MnCr3Te8 [R-3m]; r2SCAN+rVV10; exfoliation energy per unit area: 23.2 meV Å⁻²; layer exfoliation energy (ΔE_exf): 97 meV atom⁻¹; exfoliation energy E_exf referenced to a more stable stacking sequence: 26.6 meV Å⁻²; monolayer density of states at the Fermi level: 0.31 per eV per atom; monolayer work function: 5.42 eV
BiInCl6 [C2]; r2SCAN+rVV10; exfoliation energy per unit area: 10.3 meV Å⁻²; layer exfoliation energy (ΔE_exf): 50 meV atom⁻¹; monolayer ionization potential: 7.97 eV
Sr(PF6)2 [P-4m2]; r2SCAN+rVV10; exfoliation energy per unit area: 9.4 meV Å⁻²; layer exfoliation energy (ΔE_exf): 18 meV atom⁻¹; monolayer ionization potential: 10.92 eV; monolayer electron affinity χ: 1.94 eV; layer height h from lowest to highest nucleus: 7.01 Å
Ba6Au2Zn [Fmmm]; r2SCAN+rVV10; exfoliation energy per unit area: 46.9 meV Å⁻²; layer exfoliation energy (ΔE_exf): 256 meV atom⁻¹; monolayer density of states at the Fermi level: 0.88 per eV per atom; monolayer work function: 2.87 eV; net magnetisation M of the isolated layer: 2.19 μB per formula unit
ordered Mg0.25Cd0.75Cl2 [R-3m]; r2SCAN+rVV10; exfoliation energy per unit area: 11.8 meV Å⁻²; layer exfoliation energy (ΔE_exf): 49 meV atom⁻¹; monolayer ionization potential: 8.34 eV; monolayer electron affinity χ: 3.51 eV; layer height h from lowest to highest nucleus: 2.92 Å
C30H28Co2N6O10 [P-1]; r2SCAN+rVV10; exfoliation energy per unit area: 21.6 meV Å⁻²; layer exfoliation energy (ΔE_exf): 41 meV atom⁻¹; exfoliation energy without layer relaxation: 26.9 meV Å⁻²; monolayer ionization potential: 4.37 eV
ZnSn3Sb4 [R3m]; r2SCAN+rVV10; exfoliation energy per unit area: 11.2 meV Å⁻²; layer exfoliation energy (ΔE_exf): 24 meV atom⁻¹; exfoliation energy E_exf referenced to a more stable stacking sequence: 34.3 meV Å⁻²; monolayer density of states at the Fermi level: 0.18 per eV per atom; energy overlap between the valence and conduction bands of a single layer: 0.39 eV
PtAuTe3 [P21/m]; r2SCAN+rVV10; exfoliation energy per unit area: 26.5 meV Å⁻²; layer exfoliation energy (ΔE_exf): 78 meV atom⁻¹; exfoliation energy E_exf referenced to a more stable stacking sequence: 29.6 meV Å⁻²; monolayer density of states at the Fermi level: 0.24 per eV per atom; monolayer work function: 5.15 eV